When Au at the Ru(0001)/TiN(111) coincidence interface with Ti-terminated TiN (1 solute per 1.01 nm², 16:13 surface unit cell match, twist angle 13.9°, TiN strain 0.3% and 0.3%) is calculated with RPBE (remark: not checked against measurements; an idealized interface, with no sites tried inside the TiN), the solute binding energy at the most stable site relative to a substitutional site in bulk Ru, negative if bound is -0.88 eV.